{"formula": "Ir4Sb3AsSe4", "sg": "R3", "xc": "WC", "remark": "doubtful: it includes the strain energy of another functional's geometry", "energy of mixing from IrSbSe and IrAsSe in the P213 structure [meV/atom]": 21.94}
{"formula": "Ir2SbAsSe2", "sg": "P2_1", "xc": "SCAN", "remark": "doubtful: it includes the strain energy of another functional's geometry", "energy of mixing from IrSbSe and IrAsSe in the P213 structure [meV/atom]": 31.11}